compound  symmetry  case  functional  remark  result  measured
ordered MoS₁.₅Te₀.₅  Pmm2, #25  Fe_Mo (site 4 of 4), 1 out of 8  rVV10  doubtful  cell spin magnetic moment 2.02 Bohr magnetons  -
(010)-oriented Ba₂HfOS₃ surface  Immm, #71  7.5 Å thick film  DFT (PBEsol)  -  CBM depth below vacuum 2.76 eV  -
Mg3Zr2Ga3  Pmmm  neutral Zr vacancy, 32-atom cell  DFT (PBEsol)  -  density of electronic states g(E) within roughly 0.4 eV on either side of the Fermi level 0.371 states/eV per atom  -
2Ha-tantalum diselenide  -  Nb_Ta, 1 out of 8  r2SCAN+D3(BJ)  doubtful: the cells may differ in a second way, such as a distortion that only some of them made, so their differences needn't come from the stated change  ΔE_sub -0.26 eV  -
IrCo₅  Cm, #8  neutral Ir_Co (site 4 of 5), in the cobalt-rich limit, using a cell of 36 atoms  DFT (PBEsol)  -  defect formation enthalpy ΔHf 0.05 eV  -
(110)-oriented Au₃Ag₂ surface  P4/m, #83  4.5 Å thick film  r2SCAN meta-GGA  -  mean NN distance 2.781 Å; slab thickness d between the centres of the outermost atoms 3.283 Å; separation of the closest pair of atoms 2.738 Å  -
MnAu₂Zn  Fm3̄m, #225  -  optPBE-vdW  -  net magnetization 0.99 μB/atom  MnAu2Zn (B2, Pm-3m): saturation moment per atom = 1.15 μB
Sr₂Pd  I4/mcm, #140  -  r2SCAN+SOC  doubtful: it includes the strain energy of another functional's geometry  formation energy from the elements -0.40 eV/atom  -
(112̄0)-oriented CuBiS₂ surface  R3̄m, #166  10.4 Å thick film  r2SCAN+rVV10  doubtful: it includes the strain energy of another functional's geometry  surface energy γ 0.46 J/m2  -
RhCu₈  I4/mmm, #139  -  DFT-LDA  -  density of electronic states g(E) within roughly 0.2 eV on either side of the Fermi level 0.422 states/eV per atom  -
chalcopyrite zinc tin phosphide  I4̄2d, #122  Ta_Zn, 1 out of 8  HISS  doubtful  cell spin magnetic moment 1 Bohr magnetons; maximum spin magnetic moment on a single atom 0.512 Bohr magnetons  -
Al3PAs2  Imm2  Ti substituting for Al (next to 2 As and 2 P), 1 in 15  DFT-LDA  -  cell spin magnetic moment 1 Bohr magnetons; maximum spin magnetic moment on a single atom 0.999 Bohr magnetons  -
RuIr₃Co₂  P1̄, #2  -  PBEsol+SOC  not the ground state  calculated electronic band gap 0.00 eV  -
ZrSnS₂Te₂  Pm, #6  2D form, 5-layer  r2SCAN+D3(BJ)  -  mean NN distance 2.661 Å; vertical height h between the lowest and highest atoms 29.15 Å; average interlayer distance d 6.471 Å  -
GaSb (gallium antimonide)  P4₂/mnm, #136  (001) surface plane, 8.7 Å thick film  LAK  -  CBM depth below vacuum 4.02 eV  GaSb (F-43m): electron affinity = 4.06 eV (approximate value)
WMoPt2  P4/mmm  Au substituting for Pt, 1 in 16  r2SCAN meta-GGA  -  unit cell dimension a 3.843 Å; unit-cell parameter c 4.138 Å; mean distance between the dopant and its 12 nearest neighbours 2.811 Å; change in cell volume per atom 0.415 %  -
Al₂InSi₃C₃N₃  P31m, #157  -  PBE0  -  mean atomic volume 11.0 Å3/atom  -
(100)-oriented Cu₂AlBSe₄ surface  I4̄, #82  13.4 Å thick film  r2SCAN meta-GGA  -  surface energy γ 0.90 J/m2  -
Ti₃Te  Pm3̄n, #223  neutral Te_Ti, in the titanium-rich limit, using a cell of 32 atoms  SOGGA  doubtful: it includes the strain energy of another functional's geometry  defect formation enthalpy ΔHf 1.93 eV  -
ZnAlGaSe₄  Imma, #74  -  vdW-DF  -  calculated electronic band gap 0.20 eV  -
AuCu₂Zn  Pmm2, #25  -  r2SCAN meta-GGA  -  density of electronic states g(E) within roughly 0.4 eV on either side of the Fermi level 0.278 states/eV per atom  -
TaVMo8Si6  C2  -  HISS  -  density of electronic states g(E) within roughly 0.4 eV on either side of the Fermi level 0.448 states/eV per atom  -
(100)-oriented FeCo₈ surface  I4/mmm, #139  7.4 Å thick film  r2SCAN meta-GGA  doubtful: it includes the strain energy of another functional's geometry  surface energy γ 2.78 J/m2  -
Al₆Ge₅  R3̄c, #167  Pd_Al, 1 out of 24  MACE-MPA-0 (machine-learned potential)  -  ΔE_sub -0.69 eV  -